DFT results

Compound & Space group & System & Theory & Remark & Result \\
\hline
α-Al2O3 & R-3c & C on Al's site next to Y on Al's site, charge +2, spin 1/2, about C1 symmetry, nucleus: O with 4 Al at 1.88 to 2.05 Å, 2.34 Å from the atom with the most spin & r2SCAN on HSE06 geometries & in a test radical the isotropic part was over 25% off the all-electron value & Fermi contact hyperfine coupling a_iso of ¹⁷O -43.3 MHz; electron–nuclear dipolar coupling constant T for ¹⁷O (A∥ = A_iso + 2T) -38.6 MHz \\
baddeleyite (zirconium dioxide) & - & hafnium–aluminum defect pair (Hf_Zr–Al_Zr), charge 0, spin 1/2, about C1 symmetry, nucleus: O with 3 Zr at 2.05 to 2.20 Å, 2.76 Å from the atom with the most spin & DD-PBE0 on HSE06 geometries & a lower, rearranged state exists & Fermi contact hyperfine coupling a_iso of ¹⁷O -8.11 MHz; electron–nuclear dipolar coupling constant T for ¹⁷O (A∥ = A_iso + 2T) -7.29 MHz; net spin within the atom's Voronoi cell 0.041 electrons \\
monoclinic hafnia & P2_1/c & tungsten–carbon defect pair (W_Hf–C_O), charge +1, spin 1/2, on the O site with 4 Hf at a mean 2.20 Å, about C1 symmetry, nucleus: O with 1 W at 1.96 Å and 2 Hf at 2.15 to 2.16 Å, 2.62 Å from the atom with the most spin & HSE06 & this charge is never the stable one & Fermi contact hyperfine coupling a_iso of ¹⁷O -10.4 MHz; electron–nuclear dipolar coupling constant T for ¹⁷O (A∥ = A_iso + 2T) -5.11 MHz; nuclear quadrupole coupling constant of ¹⁷O -3.18 MHz; electric field gradient asymmetry parameter 0.23; net spin within the atom's Voronoi cell 0.028 electrons; integrated s spin density inside the atomic PAW sphere 0.001 electrons \\
ordered Hf0.5Zr0.5O2 & Pc & nitrogen–fluorine defect pair (N_O–F_O), polar orthorhombic phase, Hf and Zr in alternate (001) planes, charge +1, spin 1/2, on the O site with 1 Hf and 2 Zr at a mean 2.11 Å and the O site with 2 Hf and 1 Zr at a mean 2.11 Å, about C1 symmetry, nucleus: O with 2 Hf at 2.14 to 2.23 Å and 2 Zr at 2.14 to 2.26 Å, 2.79 Å from the atom with the most spin & r2SCAN on HSE06 geometries & this charge is never the stable one; in a test radical the isotropic part was over 25% off the all-electron value & Fermi contact hyperfine coupling a_iso of ¹⁷O -11.9 MHz; electron–nuclear dipolar coupling constant T for ¹⁷O (A∥ = A_iso + 2T) -4.53 MHz \\